Within r2SCAN+U, RbV(HPO3)2 [Cmc21] is found to have a rms displacement at 298 K (H, a) of 0.173 Å, a rms displacement at 298 K (H, b) of 0.175 Å, a rms displacement at 298 K (H, c) of 0.124 Å, a rms displacement at 298 K (P, a) of 0.075 Å, a rms displacement at 298 K (P, b) of 0.076 Å and a rms displacement at 298 K (P, c) of 0.095 Å.
AtCl3 [No. 36] was studied in r2SCAN+rVV10, where its rms displacement at 298 K (At, a) equals 0.163 Å, its rms displacement at 298 K (At, b) equals 0.146 Å, its rms displacement at 298 K (At, c) equals 0.141 Å, its rms displacement at 298 K (Cl, a) equals 0.232 Å, its rms displacement at 298 K (Cl, b) equals 0.170 Å and its rms displacement at 298 K (Cl, c) equals 0.177 Å.
Within r2SCAN + SOC, CoInTaS3 [P21/m] is found to have an orbital moments (spins along b, Ta) of -0.028 μB, an orbital moments (spins along [1 0 −0.40], Co) of 0.048 μB and an orbital moments (spins along [1 0 −0.40], Ta) of -0.023 μB.
Within r2SCAN+rVV10, Ba3AgU2S9 [No. 156] is found to have a formation energy of -1.7 eV per atom.
LaRhAu2 [I4/mmm] was studied in r2SCAN, where its field gradient Vzz (Au) equals 13.6 ×10²¹ V/m², its field gradient's asymmetry (Au) equals 0.00, its quadrupole coupling size (Au) equals 180 MHz and its highest NQR line (Au) equals 89.8 MHz.
Within r2SCAN, Sc6ZnSb2 [No. 189] is found to have a Curie temperature of 602 K.
La2SiO4(CO3) [No. 2] was studied in GW (G0W0@r2SCAN), where its calculated least direct gap equals 7.41 eV, its calculated band gap with spin-orbit coupling equals 7.36 eV and its calculated least direct gap with spin-orbit coupling equals 7.41 eV.
Within r2SCAN, LaMnPt2 [R-3m] is found to have a field gradient Vzz (Pt) of 16.3 ×10²¹ V/m² and a field gradient's asymmetry (Pt) of 0.01.